Q: What does r²SCAN give for VRu6Ga5 (space group Immm)?
A: The nearest neighbours (Ru–Ga) is 2.55 Å and the nearest neighbours (V–Ru) is 2.59 Å.

Task: estimate the r²SCAN result for Zn<sub>5</sub>Ni<sub>6</sub>Fe (space group #65).
Answer: nearest neighbours (Fe–Ni) 2.46 Å and nearest neighbours (Ni–Zn) 2.46 Å

Q: What does r²SCAN give for Al<sub>2</sub>Ti<sub>5</sub>C<sub>2</sub>N (space group #166)?
A: The nearest neighbours (Ti–C) is 2.07 Å, the nearest neighbours (Ti–N) is 2.09 Å and the nearest neighbours (Ti–Al) is 2.84 Å.

Task: estimate the r²SCAN result for GaNi<sub>12</sub>V<sub>3</sub> (space group #123).
Answer: nearest neighbours (V–Ni) 2.44 Å, nearest neighbours (Ni–Ni) 2.47 Å and nearest neighbours (Ni–Ga) 2.49 Å

Task: estimate the r2SCAN+rVV10 result for CaBa<sub>14</sub>Na<sub>7</sub>N<sub>6</sub> (space group #167).
Answer: nearest neighbours (Ba–N) 2.46 Å, nearest neighbours (Ca–N) 2.54 Å and nearest neighbours (Na–Na) 3.48 Å

Task: estimate the r²SCAN result for Sn<sub>2</sub>RhBaGe (space group #107).
Answer: nearest neighbours (Rh–Ge) 2.41 Å, nearest neighbours (Rh–Sn) 2.65 Å and nearest neighbours (Ba–Ge) 3.46 Å

Task: estimate the r²SCAN result for Cu<sub>2</sub>YGeSi (space group #107).
Answer: nearest neighbours (Cu–Si) 2.36 Å, nearest neighbours (Ge–Si) 2.40 Å and nearest neighbours (Y–Ge) 3.07 Å

Task: estimate the r²SCAN result for TlNaP<sub>2</sub>O<sub>6</sub> (space group #15).
Answer: nearest neighbours (P–O) 1.48 Å, nearest neighbours (Na–O) 2.28 Å and nearest neighbours (Tl–O) 2.81 Å